{"compound": "ZnSi2O5", "space_group": "Pnnm", "method": "PBE0", "band gap by PBE0 [eV]": 5.30}
{"compound": "Zr3GeO8", "space_group": "I-42m, tetragonal", "method": "PBE0", "band gap by PBE0 [eV]": 6.49}